Simulation summary

[hybrid DFT (HSE06)] Rb2HgF4 in I4/mmm: computed min. direct gap = 5.21 eV, crystal density = 5.04 g/cm³
[DFT (r2SCAN)] NaSbF6 in R-3: computed min. direct gap = 6.32 eV